Simulation summary

r²SCAN+SOC run on CuI2Cl (P21/m) finished: valence spin splitting = 0.00 meV, valence spin splitting coefficient α = 0.00 eV Å, conduction spin splitting = 0.00 meV, conduction spin splitting coefficient α = 0.00 eV Å
r²SCAN+SOC run on Pd2S3 (Pmmn) finished: valence spin splitting = 0.00 meV, valence spin splitting coefficient α = 0.00 eV Å, conduction spin splitting = 0.00 meV, conduction spin splitting coefficient α = 0.00 eV Å
r²SCAN+SOC run on Ca2GaNbO6 (C2/m) finished: valence spin splitting = 0.00 meV, valence spin splitting coefficient α = 0.00 eV Å, conduction spin splitting = 0.00 meV, conduction spin splitting coefficient α = 0.00 eV Å
r²SCAN+SOC run on Zn3(AsO4)2 (C2/c) finished: valence spin splitting = 0.00 meV, valence spin splitting coefficient α = 0.00 eV Å, conduction spin splitting = 0.00 meV, conduction spin splitting coefficient α = 0.00 eV Å
r²SCAN+SOC run on KScSe4 (P4/nbm) finished: valence spin splitting = 0.00 meV, valence spin splitting coefficient α = 0.00 eV Å, conduction spin splitting = 0.00 meV, conduction spin splitting coefficient α = 0.00 eV Å
r²SCAN+SOC run on Ca2Mg(NO3)6·12H2O (R-3) finished: valence spin splitting = 0.00 meV, valence spin splitting coefficient α = 0.00 eV Å, conduction spin splitting = 0.00 meV, conduction spin splitting coefficient α = 0.00 eV Å
r²SCAN+SOC run on CaB8O11(OH)4 (P21) finished: valence spin splitting = 0.00 meV, conduction spin splitting = 0.00 meV
r²SCAN+SOC run on Ge3As2Te6 (R-3m) finished: valence spin splitting = 0.00 meV, valence spin splitting coefficient α = 0.00 eV Å, conduction spin splitting = 0.00 meV, conduction spin splitting coefficient α = 0.00 eV Å
r²SCAN+SOC run on NaTlTiCl6 (P312) finished: valence spin splitting = 0.00 meV, conduction spin splitting = 0.00 meV, conduction spin splitting coefficient α = 0.06 eV Å
r²SCAN+SOC run on Ba2In2Si3O10S (Pca21) finished: valence spin splitting = 5 meV, valence spin splitting coefficient α = 0.06 eV Å, conduction spin splitting = 0.00 meV
r²SCAN+SOC run on Li2ScAsSe4 (P2/m) finished: valence spin splitting = 0.00 meV, valence spin splitting coefficient α = 0.00 eV Å, conduction spin splitting = 0.00 meV, conduction spin splitting coefficient α = 0.00 eV Å
r²SCAN+SOC run on C15H12N4O4S (P-1) finished: valence spin splitting = 0.00 meV, valence spin splitting coefficient α = 0.00 eV Å, conduction spin splitting = 0.00 meV, conduction spin splitting coefficient α = 0.00 eV Å
r²SCAN+SOC run on Cs2NaRhH6 (P-3m1) finished: valence spin splitting = 0.00 meV, valence spin splitting coefficient α = 0.00 eV Å, conduction spin splitting = 0.00 meV, conduction spin splitting coefficient α = 0.00 eV Å
r²SCAN+SOC run on CsLiTiBr6 (P312) finished: valence spin splitting = 4 meV, conduction spin splitting = 0.00 meV
r²SCAN+SOC run on C6H6N9Na3O3 (P-62c) finished: valence spin splitting = 0.00 meV, conduction spin splitting = 0.00 meV
r²SCAN+SOC run on RbNa2PO4 (I-42m) finished: valence spin splitting = 0.00 meV, conduction spin splitting = 0.00 meV
r²SCAN+SOC run on Ag4GeTe3 (Cc) finished: valence spin splitting = 12 meV, valence spin splitting coefficient α = 0.25 eV Å, conduction spin splitting = 25 meV, conduction spin splitting coefficient α = 0.44 eV Å
r²SCAN+SOC run on TlAgZrCl6 (P-31c) finished: valence spin splitting = 0.00 meV, valence spin splitting coefficient α = 0.00 eV Å, conduction spin splitting = 0.00 meV, conduction spin splitting coefficient α = 0.00 eV Å
r²SCAN+SOC run on C17H15FO3S (P-1) finished: valence spin splitting = 0.00 meV, valence spin splitting coefficient α = 0.00 eV Å, conduction spin splitting = 0.00 meV, conduction spin splitting coefficient α = 0.00 eV Å
r²SCAN+SOC run on Ba2NbN3 (Cmce) finished: valence spin splitting = 0.00 meV, valence spin splitting coefficient α = 0.00 eV Å, conduction spin splitting = 0.00 meV, conduction spin splitting coefficient α = 0.00 eV Å
r²SCAN+SOC run on KCaAsO4·8H2O (Amm2) finished: valence spin splitting = 0.00 meV, conduction spin splitting = 0.00 meV
r²SCAN+SOC run on KTaSiS5 (P-1) finished: valence spin splitting = 0.00 meV, valence spin splitting coefficient α = 0.00 eV Å, conduction spin splitting = 0.00 meV, conduction spin splitting coefficient α = 0.00 eV Å
r²SCAN+SOC run on AcCoN3 (C2/m) finished: valence spin splitting = 0.00 meV, valence spin splitting coefficient α = 0.00 eV Å, conduction spin splitting = 0.00 meV, conduction spin splitting coefficient α = 0.00 eV Å
r²SCAN+SOC run on Sc3BO6 (Cmc21) finished: valence spin splitting = 0.00 meV, conduction spin splitting = 0.00 meV